Simulation summary

Task: estimate the r2SCAN+rVV10 result for Cd4TeS3 in P-43m, no. 215.
Answer: density 5.13 g/cc, energy relative to the most stable decomposition products 33 meV/atom and atomisation energy per atom 2.82 eV per atom

Task: estimate the DFT-PBE result for Pd3Tl in I4/mmm, no. 139.
Answer: density 12.77 g/cc, energy relative to the most stable decomposition products 11 meV/atom, atomisation energy per atom 3.48 eV per atom and total DOS at the Fermi energy 0.74 per eV per atom

Task: estimate the DFT (r2SCAN) result for Na3AlF6 in P21/c.
Answer: density 3.02 g/cc, energy relative to the most stable decomposition products -34 meV/atom and atomisation energy per atom 4.61 eV per atom
Experiment gives Na3AlF6 (P21/c) a density of 2.9 g/cm³ (cryolite, monoclinic).

Q: What does DFT (r2SCAN) give for Ta8Nb2Hg4C5 in P-3m1, no. 164?
A: The density is 13.73 g/cc, the energy relative to the most stable decomposition products is 24 meV/atom, the atomisation energy per atom is 6.64 eV per atom and the total DOS at the Fermi energy is 0.29 per eV per atom.

Q: What does DFT (r2SCAN) give for tungsten tetraboride in P63/mmc, no. 194?
A: The density is 9.13 g/cc, the energy relative to the most stable decomposition products is 8 meV/atom, the atomisation energy per atom is 6.79 eV per atom and the total DOS at the Fermi energy is 0.09 per eV per atom.

Task: estimate the r2SCAN+rVV10 result for Na3AuPo2 in R-3c, no. 167.
Answer: density 5.84 g/cc, energy relative to the most stable decomposition products 26 meV/atom and atomisation energy per atom 2.70 eV per atom

Task: estimate the r2SCAN+rVV10 result for Na3DyCl6 in P-31c.
Answer: density 2.86 g/cc and energy relative to the most stable decomposition products 14 meV/atom

Q: What does optB86b-vdW give for Tl5GaS4 in P-1, no. 2?
A: The density is 7.33 g/cc and the energy relative to the most stable decomposition products is 21 meV/atom.

Q: What does r2SCAN+rVV10 give for Ag9GaS6 in P213, no. 198?
A: The density is 6.48 g/cc, the energy relative to the most stable decomposition products is -5 meV/atom and the atomisation energy per atom is 3.37 eV per atom.

Task: estimate the r2SCAN+rVV10 result for La(CN)3 in Fm-3m, no. 225.
Answer: density 1.38 g/cc, energy relative to the most stable decomposition products 624 meV/atom and atomisation energy per atom 6.09 eV per atom

Task: estimate the r2SCAN+rVV10 result for cubic cesium trichlorostannate in Pm-3m, no. 221.
Answer: density 3.53 g/cc, energy relative to the most stable decomposition products 27 meV/atom and atomisation energy per atom 3.33 eV per atom
In experiments on CsSnCl3 (monoclinic, P21/c), the density is 3.46 g/cm³ (single crystal, X-ray density).

Task: estimate the DFT (r2SCAN) result for LaY2Ni9 in R-3m.
Answer: density 8.09 g/cc, energy relative to the most stable decomposition products 5 meV/atom, atomisation energy per atom 4.82 eV per atom and total DOS at the Fermi energy 0.81 per eV per atom

Task: estimate the DFT-PBEsol result for SrThSc2Si2 in P4/nmm.
Answer: density 5.24 g/cc and total DOS at the Fermi energy 0.91 per eV per atom

Task: estimate the r2SCAN+rVV10 result for Zn2GaSe3Br in P1, no. 1.
Answer: density 5.03 g/cc and atomisation energy per atom 3.10 eV per atom

Q: What does DFT (r2SCAN) give for calcium tetrafluoroberyllate in P6222, no. 180?
A: The density is 2.43 g/cc, the energy relative to the most stable decomposition products is 41 meV/atom and the atomisation energy per atom is 5.43 eV per atom.

Q: What does r2SCAN+rVV10 give for Ca2BiI in I41/amd?
A: The density is 5.02 g/cc, the energy relative to the most stable decomposition products is 15 meV/atom and the atomisation energy per atom is 3.47 eV per atom.

Task: estimate the r2SCAN+rVV10 result for Pt5Bi in C2/m.
Answer: density 19.32 g/cc, atomisation energy per atom 5.51 eV per atom and total DOS at the Fermi energy 0.812 per eV per atom

Task: estimate the DFT (r2SCAN) result for Ca26PoS27 in I4/mmm, no. 139.
Answer: density 2.78 g/cc and atomisation energy per atom 4.85 eV per atom

Task: estimate the r2SCAN+rVV10 result for lead dibromide in P-3m1, no. 164.
Answer: density 5.76 g/cc, energy relative to the most stable decomposition products 40 meV/atom and atomisation energy per atom 3.02 eV per atom
In experiments on PbBr2 (Pnma), the cohesive energy is 2.4 eV per atom. In experiments on PbBr2 (orthorhombic, Pnma), the density is 6.69 g/cm³ (298 K).

Q: What does vdW-DF-cx give for TlAc2I2 in P-3m1?
A: The density is 7.25 g/cc, the energy relative to the most stable decomposition products is 67 meV/atom and the total DOS at the Fermi energy is 0.47 per eV per atom.

Task: estimate the DFT (r2SCAN) result for Fe8Hg2Al3B8 in Immm, no. 71.
Answer: density 8.01 g/cc, atomisation energy per atom 4.88 eV per atom and total DOS at the Fermi energy 0.187 per eV per atom

Task: estimate the r2SCAN+rVV10 result for CdSb2Te4 in R-3m, no. 166.
Answer: density 6.54 g/cc and atomisation energy per atom 2.64 eV per atom

Task: estimate the r2SCAN+rVV10 result for rock-salt ZrS in Fm-3m.
Answer: density 5.79 g/cc, energy relative to the most stable decomposition products 299 meV/atom, atomisation energy per atom 6.14 eV per atom and total DOS at the Fermi energy 0.65 per eV per atom

Task: estimate the DFT (r2SCAN) result for Pb8Zn3F22 in P-1, no. 2.
Answer: density 7.81 g/cc, energy relative to the most stable decomposition products 3 meV/atom and atomisation energy per atom 3.97 eV per atom